DFT results

Crystal	Symmetry	Functional	Result	lab value
Ag2PS3	C2/m	r2SCANh	formation energy per atom -0.27 eV per atom	-
KPb3BiO5	P4/nmm	r2SCAN+rVV10	density 8.08 g cm⁻³; E_hull (compound itself excluded from the hull) 127 meV atom⁻¹; atomization energy per atom 3.96 eV per atom	-
Na2C2	I41/acd	evGW0	theoretical electronic band gap 6.29 eV	-
Na2AgHgF7	Imma	HSE06	formation energy per atom -1.82 eV per atom	-
Ac3NS3	Pmmn	r2SCAN	total magnetic moment per atom 0.00 μ_B/atom	-
ZrMn6P4	P-6m2	PBE	maximum on-site magnetic moment 1.74 Bohr magnetons; magnetisation μ0M 0.63 T; magnitude of the spin polarisation of the Fermi-level density of states 34 %; energetic preference for ferromagnetism over the lowest-lying alternative ordering 7 meV per magnetic atom	-
B1 NaF	-	PBE	incompressibility 45 GPa	bulk modulus = 46.4 GPa (villiaumite, static compression)
Lu6Ni2In	Immm	r2SCAN	total magnetic moment per atom 0.00 μ_B/atom	-
LuGaTeO6	P312	HSE06	atomic volume 11.9 Å³ per atom	-
Be4AlPS4	I-4	r2SCAN	atomic volume 15.7 Å³ per atom	-
CaAlSiN3	Cc	PBEsol	PBEsol (∂P/∂T)_V at room temperature 2.17 MPa/K	-
AlHSe	C2/c	r2SCAN+rVV10	formation energy per atom -0.60 eV per atom	-